L12 Co₃V / MS2 / density of electronic states g(E) within roughly 0.2 eV on either side of the Fermi level 0.524 states/eV per atom / mean Fermi velocity ⟨vF⟩ 3.223 10⁵ m/s
Ba4Pt (space group Pm-3m), -0.75% biaxial strain in the (001) plane / optB88-vdW / density of electronic states g(E) within roughly 0.2 eV on either side of the Fermi level 0.773 states/eV per atom
TaNbInSi (space group P-3m1) / DFT-LDA / density of electronic states g(E) within roughly 0.2 eV on either side of the Fermi level 0.591 states/eV per atom
AlCNi₂Ru (space group #123) / PET-OMat-S (machine-learned potential) / cell volume per atom 11 Å³ per atom
Co₅Ti (space group #216) / DFT (PBEsol) (remark: doubtful) / net spin moment 1.1 μ_B/atom
N₄Ti₃Y (space group #194) / BEEF-vdW (remark: doubtful: it includes the strain energy of another functional's geometry) / ΔHf -1.6 eV/atom
Al₂Cd₂Se₃Te₂ (space group #164) / MGGAC / me* 0.38 m_0
TaNbCo6 (space group Pmm2) / DFT (PBEsol) / density of electronic states g(E) within roughly 0.2 eV on either side of the Fermi level 1.259 states/eV per atom / spin polarisation in the vicinity of the Fermi level -18.61 % / polycrystalline shear modulus in the Voigt-Reuss-Hill approximation 109.3 GPa / Young's modulus (Voigt–Reuss–Hill average) 282.3 GPa / highest spin moment of any atom 0.622 μ_B / Poisson's ratio (Hill) 0.291
CaMnO₂ (space group #123), spins parallel / optPBE-vdW / cell volume per atom 12 Å³ per atom
Rh₈Zr (space group #139) / GFN1-xTB (tight binding) / second-order elastic constant C44 65.01 GPa / Poisson's ratio (Hill) 0.329 / aggregate compressional wave velocity VP 4.744 km s⁻¹ / S-wave velocity of the polycrystalline material 2.396 km s⁻¹ / Debye temperature derived from elastic moduli 320.4 K
ordered Mg₀.₅Hg₀.₅Te (space group #15) / r2SCAN meta-GGA (remark: without LO-TO splitting) / ω_max(Γ) 281 1/cm
Sr2RhCdN (space group P4/mmm), -1% uniaxial strain along [001] / DFT-LDA / calculated band gap Eg 0.0 eV
C10H10Cl2CdN6O2 (space group P-1), at 3 GPa / HSE06+BSE / binding energy of the lowest zero-momentum exciton 1.692 eV
Sr₂NH (strontium nitride hydride) (space group #227), on the lattice of Sr2NF / r²SCAN+D3(BJ) / calculated direct gap Eg,dir 1.959 eV
F₆Fr₂Ni (space group #225), -0.75% biaxial strain in the (001) plane / r2SCAN meta-GGA (remark: doubtful) / me* 5.49 m_0
TaAs2 (space group C2/m) / WC / cell volume per atom 18 Å³ per atom
CCrGaV (space group #164) / DFT (PBEsol) / density of electronic states g(E) within roughly 0.2 eV on either side of the Fermi level 0.580 states/eV per atom / polycrystalline shear modulus in the Voigt-Reuss-Hill approximation 134.8 GPa / Young's modulus (Voigt–Reuss–Hill average) 330.3 GPa / second-order elastic constant C11 362.4 GPa / second-order elastic constant C12 94.26 GPa / second-order elastic constant C13 136.3 GPa
C₁₆H₁₆N₂S₄ (space group #2) / HSE06+D3 / cell volume per atom 11 Å³ per atom
MoNb₃W₄ (space group #139), at 10 GPa / r2SCAN meta-GGA / volume change -3.547 %
LTO La₂NiO₄ / DFT (PBEsol) / ΔHf -2.7 eV/atom
MnCo5Tl6 (space group Cmmm) / DFT (PBEsol) / unit cell dimension a 4.452 angstrom / lattice constant b 13.62 angstrom / unit-cell edge length c 6.411 angstrom / calculated density 13.46 g/cm3 / average nearest-neighbour interatomic distance 2.712 angstrom / minimum first-shell coordination distance d_min of Co 2.669 angstrom
Ba₂NbO₆Zr (space group #123) / r2SCAN meta-GGA / density of electronic states g(E) within roughly 0.2 eV on either side of the Fermi level 0.263 states/eV per atom
FePd₆Pt₂ (space group #12) / MACE-MPA-0 (machine-learned potential) (remark: without LO-TO splitting) / ω_max(Γ) 196 1/cm
H₆RhY (space group #166) / r2SCAN meta-GGA / cell volume per atom 8 Å³ per atom